{"formula": "HF-mediated Si–O bond scission in the SiO2 model cluster Si(OSiH3)2Cl-OSiH3 in water", "case": "associative pathway, 3 additional explicit waters, etchant concentration 1 mol/L", "xc": "r2SCAN-D4/SMD//B3LYP-D4", "remark": "this method missed its lab check; a structure keeps a stray imaginary mode", "Gibbs free energy change from the separated reactants to the second intermediate, an adduct, at 25 °C [kJ mol⁻¹]": 39.2}
{"formula": "hydrolytic cleavage in water, aided by H3PO4, of the silicon–fluorine bond of fluorinated SiO2 modeled as a Si(OSiH3)3–F cluster", "case": "associative pathway, 3 additional explicit waters, etchant concentration 1 mol/L", "xc": "ωB97M-V/SMD//B3LYP-D4", "remark": "this method missed its lab check; a structure keeps a stray imaginary mode", "Gibbs free energy change from the separated reactants to the second intermediate, an adduct, at 25 °C [kJ mol⁻¹]": 63.8}
{"formula": "H3O⁺-mediated Si–O bond hydrolysis in Si(OSiH3)2(OH)–OSiH3 (SiO2 cluster model) in aqueous solution", "case": "associative pathway, 3 additional explicit waters, etchant concentration 1 mol/L", "xc": "r2SCAN-D4/SMD//B3LYP-D4", "remark": "this method missed its lab check; a structure keeps a stray imaginary mode; probably too high, as the hydronium must stay beside the bond", "Gibbs free energy change from the separated reactants to the second intermediate, an adduct, at 25 °C [kJ mol⁻¹]": 82.4}
{"formula": "aqueous-phase acidic hydrolysis of the silicon–nitrogen bond by H3O⁺ in silicon nitride modeled as the SiF3-NHSiH3 cluster", "case": "associative pathway, 3 additional explicit waters, etchant concentration 1 mol/L", "xc": "LC-ωPBE-D3(BJ)/SMD//B3LYP-D4", "remark": "this method missed its lab check; a structure keeps a stray imaginary mode; probably too high, as the hydronium must stay beside the bond", "Gibbs free energy change from the separated reactants to the second intermediate, an adduct, at 25 °C [kJ mol⁻¹]": 2.6}